Computed values

crystal	space group	case	theory	remark	electron effective mass [m0]
monoclinic ZrMo2O8 (zirconium molybdate)	C2/m	+1.6% [001] uniaxial strain	vdW-DF-cx	-	0.97
orthorhombic InVO4 (indium vanadate)	Cmcm	biaxially strained by +3% in the (001) plane	HSE06	-	1.90
orthorhombic BAlN2	Pca21	biaxially strained by -1.5% in the (001) plane	PBEsol	-	0.52
rhombohedral NaBiTi2O6 (sodium bismuth titanate)	R3	biaxially strained by -1.2% in the (0001) plane	PBEsol	-	1.38
orthorhombic Na2CdSiSeS3	Cmc21	-	r2SCAN	-	0.31
triclinic C6Al2Cl10N2S4	P-1	-	rVV10	doubtful	1.82
alpha-lead(II) oxide	P4/nmm	+4.5% shear, axes [100] and [001]	TASK	-	0.36
orthorhombic SrPtS2O	Cmcm	-	r²SCAN+rVV10	-	0.59
trigonal Cd3Mg3S2Se4	P3m1	-	PBEsol	-	0.15
tetragonal Sr2OPo	P4/nmm	-	r2SCAN	-	0.34
monoclinic C2H6N4Se2	P21/c	biaxially strained by +1% in the (001) plane	r²SCAN+D3(BJ)	-	3.18
orthorhombic C6H6O7	P212121	pressurized to 1 GPa	r²SCAN+D3(BJ)	doubtful	5.15
tetragonal barium zirconium nitride (BaZrN2)	P4/nmm	under uniaxial strain of +3% in the [001] direction, other dimensions fixed	PBEsol	-	0.27
monoclinic cadmium manganese sulfide (CdMnS2)	Cm	biaxially strained by -0.5% in the (100) plane	PBEsol	-	0.26
Cs4RbAuO2Te	P4/mmm	on the lattice of Cs4RbAuO2Se	TASK	-	1.00
Al7P5As2	R3m	-	PBEsol	-	0.32